crystal, space group, system, expt., theory, result
ZnWSiN4, Cmcm, -, -, DFT-r2SCAN, magnetic moment per atom 0.00 μ_B/atom
CaYFeO4, P4/nmm, -, -, UppASD on a fit to orders in HSE06, AFM transition temperature T_N (as used in spin dynamics) 524 K; highest magnon frequency at room temperature 20.4 THz; linewidth of the highest-frequency magnons at room temperature 1.8 THz
ZnGaAlSe4, I-4, -, -, r²SCAN+rVV10, ρ 4.78 g cm⁻³; decomposition energy (negative if stable) 2 meV/atom; atomization energy per atom 3.62 eV/atom
Cu2RuTe3, Pmn21, non-spin-polarized, -, r²SCAN+rVV10, computed electronic band gap 0.00 eV
Co4PdS5, P42/mmc, -, -, DFT-r2SCAN, largest site-resolved magnetic moment 2.15 Bohr magnetons; net magnetization 0.00 T; FM stabilisation energy against the most favourable competing order -193.8 meV per magnetic atom
BeTiN2, P3m1, -, -, DFT-HSE06, computed electronic band gap 2.24 eV
Ta4Mo2Fe7, R-3m, "double counting: fixed, bands: pbesol, kelvin: 600", -, PBEsol+DMFT at 600 K with a fixed double counting, "DMFT magnetic-ion character of the band-edge states (lesser of the two edge values, 0 if there is no gap or a broad band defines it) 0.00 %"
ZnHfN, Pmma, -, -, DFT-r2SCAN, E_form -1.21 eV/atom
Ti6MnSn2, P-62m, -, -, DFT-r2SCAN, shear modulus G 57 GPa; Young modulus 147 GPa
ZrSnS3, Pnma, -, -, r²SCAN+rVV10, K_0 33 GPa
Mn3FeIr2, Amm2, -, -, DFT-r2SCAN, magnetic moment per atom 0.00 μ_B/atom
Hf3Co4Ru2Sn3, I4/mmm, -, -, DFT-r2SCAN, volume 15.6 Å³/atom
Ti5Mn4Al, P4/m, -, -, DFT-r2SCAN, magnetic moment per atom 0.27 μ_B/atom
MoCrRu4ZnAl, P4/mmm, -, -, DFT-PBEsol, E_form -0.16 eV/atom
dicalcium silicate, C2/m, -, "Ca2SiO4 (phase not stated): formation enthalpy -538.5 kcal/mol, or -3.336 eV/atom (298 K)", DFT-r2SCAN, E_form -3.06 eV/atom
SrCaAgF5, P4/nmm, -, -, DFT-r2SCAN, ρ 4.73 g cm⁻³; decomposition energy (negative if stable) 35 meV/atom; atomization energy per atom 4.83 eV/atom
AgNbSiS4, P2/m, -, -, r²SCAN+rVV10, volume 20.5 Å³/atom
gallium selenide (010) surface, P21/c, -, -, r²SCAN+rVV10, E_surf 0.43 J/m2
La2Cu2O5, P42/m, -, -, r²SCAN+U, shear modulus G 53 GPa; Young modulus 141 GPa
CoNi4Be5, R-3m, -, -, DFT-r2SCAN, magnetic moment per atom 0.00 μ_B/atom
Li4IrO4, C2/m, -, -, DFT-r2SCAN, largest site-resolved magnetic moment 1.21 Bohr magnetons; net magnetization 0.00 T; FM stabilisation energy against the most favourable competing order -20 meV per magnetic atom
KBaLaTi2ReO9, P3m1, -, -, r²SCAN+U, FM stabilisation energy against the most favourable competing order -141 meV per magnetic atom
Zr2GeN4, P2/m, -, -, DFT-r2SCAN, magnetic moment per atom 0.00 μ_B/atom
Ir2WO6, P42/mnm, -, -, HSEsol, magnetic moment per atom 0.00 μ_B/atom
HfMnZn2, P63mc, -, -, DFT-r2SCAN, ρ 9.61 g cm⁻³; decomposition energy (negative if stable) -3 meV/atom; atomization energy per atom 3.36 eV/atom; electronic DOS g(E_F) 0.42 per eV per atom
ScIrS3, P21/m, -, -, r²SCAN+rVV10, E_form -1.26 eV/atom
RhC2O5, P21/c, -, -, r²SCAN+rVV10, volume 11.9 Å³/atom
HfGe3, P-3m1, -, -, DFT-r2SCAN, volume 19.4 Å³/atom
HfSnMoTe6, C2/m, -, -, r²SCAN+rVV10, E_form -0.38 eV/atom
CaMnSi, P4/nmm, -, -, DFT-r2SCAN, ρ 3.29 g cm⁻³; decomposition energy (negative if stable) -87 meV/atom; atomization energy per atom 3.86 eV/atom; electronic DOS g(E_F) 0.03 per eV per atom
Sr3LaScN4, P21/c, -, -, DFT-r2SCAN, ρ 4.81 g cm⁻³; decomposition energy (negative if stable) 33 meV/atom; atomization energy per atom 4.78 eV/atom
Nb6Fe7Al16, Fm-3m, "double counting: fixed, bands: pbesol, kelvin: 600", -, PBEsol+DMFT at 600 K with a fixed double counting, "DMFT magnetic-ion character of the band-edge states (lesser of the two edge values, 0 if there is no gap or a broad band defines it) 0.00 %"